Computed values

HSE06 hybrid DFT gives interstitial Fe in 4H-SiC (P63mc) (4H polytype, charge +1, spin 3/2, about C3v symmetry) a total spin-up minus spin-down population of the C atoms of 0.26 electrons, a total spin-up minus spin-down population of the Fe atoms of 2.60 electrons and a total spin-up minus spin-down population of the Si atoms of 0.14 electrons.